First-principles data

Q: What does an independent-particle absorption spectrum (r2SCAN+rVV10, shifted to HSE06's gap) give for rhombohedral carborundum (R-3m)?
A: The refractive-index anisotropy at 589 nm is 0.059, the refractive index at 589 nm is 3.07 and the calculated optical absorption edge minus bandgap is 0.33 eV.
Experiment gives SiC (P63mc) a refractive index of 2.68 (single crystal, single value for birefringent crystal). Experiment gives SiC (phase not stated) a size of the birefringence of 0.043 (single crystal, at 589 nm).

Q: What does r2SCAN meta-GGA give for BaRe2O8 (I-4)?
A: The magnetization M is 0.0 μB per atom.

Q: What does r2SCAN meta-GGA give for tetragonal Zn3Ge5As8 (P-4)?
A: The mean atomic volume is 23 A^3/atom.

Q: What does the Bethe-Salpeter equation (on r2SCAN's bands, from G0W0's gap) give for monoclinic RbAs2F7 (C2) (gap: G0W0)?
A: The calculated energy of the lowest optically active exciton (with E_g from G0W0) is 6.79 eV.

Q: What does an independent-particle absorption spectrum (r2SCAN+rVV10, shifted to HSE06's gap) give for rhombohedral Na3TlF6 (R3) (gap: HSE06, wavelength: 589, thickness: 500)?
A: The calculated optical absorption edge minus bandgap is 0.41 eV, the difference in optical absorption threshold between polarizations is 0.06 eV, the α(589 nm) is 0.00 per μm, the photovoltaic efficiency limit for an absorber thickness of 500 nm is 0.0 %, the refractive index at 589 nm is 1.47 and the refractive-index anisotropy at 589 nm is 0.008.

Task: estimate the r2SCAN meta-GGA result for HfMoB4 (P6/mmm).
Answer: magnetization M 0.0 μB per atom

Task: estimate the the Bethe-Salpeter equation (on r2SCAN's bands) result for rhombohedral antimony(III) bromide (R-3).
Answer: lowest singlet exciton binding energy from the Bethe–Salpeter equation 0.477 eV and energy of the lowest singlet exciton relative to the lowest triplet 452.4 meV

Task: estimate the a learned potential, harmonic, on a structure that the potential relaxed and DFT didn't result for orthorhombic CsCaInTe3 (Cmcm) (element: Cs).
Answer: lowest zone-center optical phonon frequency (MLIP, imaginary shown as negative) 20 cm⁻¹, ω_max(Γ) (MLIP, no LO-TO splitting) 210 cm⁻¹, lowest phonon frequency at cell-doubling wavevectors from a machine-learning potential (negative if imaginary) 4 cm⁻¹, frequency of the most unstable phonon mode with a machine-learned interatomic potential (negative, or 0 if all modes are stable) 0 cm⁻¹, maximum phonon frequency (machine-learning potential) 216 cm⁻¹ and average phonon frequency from a machine-learning interatomic potential 101 cm⁻¹

Task: estimate the r2SCAN+rVV10 result for orthorhombic sodium metatantalate (Imma).
Answer: magnetization M 0.0 μB per atom

Task: estimate the r2SCAN meta-GGA result for tetragonal TlSeH (I4/m).
Answer: average effective mass of the heavier carrier 0.35 mₑ

Task: estimate the r2SCAN+rVV10 result for HoCuSb2 (P4/nmm) (remark: 4f moments left out).
Answer: magnetization M 0.0 μB per atom

Q: What does HSE06 hybrid DFT give for trigonal CaAl2C2 (P-3m1)?
A: The calculated energy gap is 1.6 eV.

Q: What does r2SCAN meta-GGA give for Rh6PbSbAs3 (P-6m2)?
A: The volumetric mass density is 10.81 g/cm³, the formation energy with respect to competing phases is 54 meV/atom, the E_coh per atom is 4.67 eV per atom and the density of states at the Fermi level is 0.46 per eV per atom.

Task: estimate the HSE06 hybrid DFT result for trigonal YCuSe2 (P3m1).
Answer: calculated E_g^dir 2.53 eV

Q: What does DFT-LDA give for Ta2MoTc (Fm-3m)?
A: The R(58.4 nm) from TDDFT is 28.5 %, the R(30.4 nm) from TDDFT is 4.47 %, the 1/α at 58.4 nm (TDDFT) is 7.2 nm and the 1/α at 30.4 nm (TDDFT) is 5.5 nm.

Task: estimate the r2SCAN+rVV10 result for cubic Tl2SBr6 (Fm-3m).
Answer: heat of formation -0.4 eV per atom

Q: What does DD-RSH-CAM with spin-orbit coupling give for orthorhombic Ga3S4 (Pnnm)?
A: The calculated minimum direct energy gap less the fundamental gap with the dielectric-dependent range-separated hybrid DD-RSH-CAM is 0.00 eV.

Q: What does r2SCAN meta-GGA give for LaZn2 (Imma)?
A: The magnetization M is 0.0 μB per atom.

Task: estimate the rev-vdW-DF2 result for cubic CsInTiCl6 (F-43m).
Answer: volumetric mass density 2.73 g/cm³ and formation energy with respect to competing phases 102 meV/atom

Q: What does r2SCAN meta-GGA give for ThPtAl (P-62m)?
A: The charge-current spin polarization P_j (majority spin positive) is 0.0 %, the lowest plasma frequency ω_p along any direction is 2.32 eV, the intraband plasma frequency maximised over crystal directions is 3.39 eV, the ρλ product is 34.5 10⁻¹⁶ Ω m², the ρλ along the best axis is 23.7 10⁻¹⁶ Ω m² and the resistivity scaling figure of merit ρ_0 × λ (worst axis) is 44.8 10⁻¹⁶ Ω m².

Task: estimate the r2SCAN+rVV10 result for rhombohedral CsNa2Ag3Sb2 (R-3m).
Answer: mean atomic volume 29 A^3/atom

Task: estimate the r2SCAN meta-GGA result for tetragonal MgHfBi (P4/nmm).
Answer: charge-current spin polarization P_j (majority spin positive) 0.0 %, lowest plasma frequency ω_p along any direction 0.27 eV, intraband plasma frequency maximised over crystal directions 4.48 eV, ρλ product 23.9 10⁻¹⁶ Ω m², ρλ along the best axis 16.0 10⁻¹⁶ Ω m² and root-mean-square band velocity at E_F 6.23 10⁵ m/s

Task: estimate the r2SCAN meta-GGA result for trigonal K3Ag2Au2Se2 (P-3m1).
Answer: magnetization M 0.0 μB per atom

Task: estimate the r2SCAN meta-GGA result for tetragonal BaMgSn (P4/nmm).
Answer: −ε′/ε″ (555 nm) 0.00, reflectance at 555 nm 51 %, visible light transmittance of a film 10 nm thick 21 % and difference in %R between polarizations (λ = 555 nm) 1 points

Task: estimate the r2SCAN meta-GGA result for trigonal BaCdSbH (P3m1).
Answer: magnetization M 0.0 μB per atom

Q: What does r2SCAN+rVV10 give for BiClF2 (R3m)?
A: The potential well depth ΔE of the polar state is 37.2 meV/atom and the polarisation switching energy barrier E_b is 46.0 meV/atom.

Q: What does r2SCAN meta-GGA give for alpha-rhombohedral elemental boron?
A: The heat of formation is 0.0 eV per atom.
In the lab, B (amorphous) shows a formation enthalpy of 4 kJ/mol (298.15 K).

Q: What does HSE06 hybrid DFT give for BaO (P63/mmc)?
A: The heat of formation is -2.5 eV per atom.
When BaO (Fm-3m) is measured, the formation enthalpy is -133.4 kcal/mol (heat of oxidation per mole of metal).

Q: What does an independent-particle absorption spectrum (r2SCAN+rVV10, shifted to HSE06's gap) give for Re2Se3S (P-1) (gap: HSE06, wavelength: 589, thickness: 500)?
A: The calculated optical absorption edge minus bandgap is 0.06 eV, the difference in optical absorption threshold between polarizations is 0.23 eV, the α(589 nm) is 6.72 per μm, the photovoltaic efficiency limit for an absorber thickness of 500 nm is 25.1 %, the refractive index at 589 nm is 4.37 and the refractive-index anisotropy at 589 nm is 1.686.

Task: estimate the r2SCAN meta-GGA result for tetragonal Sm2VO4(PO4) (I-4m2) (remark: 4f moments left out).
Answer: magnetization M 0.0 μB per atom

Task: estimate the r2SCAN+rVV10 result for hexagonal Pa5SiSb3 (P63/mcm).
Answer: bulk modulus K 113 GPa

Task: estimate the G₀W₀@r2SCAN result for monoclinic HfGeAs2Te6 (Cm) (gap: G0W0, wavelength: 1064, thickness: 500).
Answer: calculated G₀W₀ quasiparticle gap to which the spectrum is aligned 0.56 eV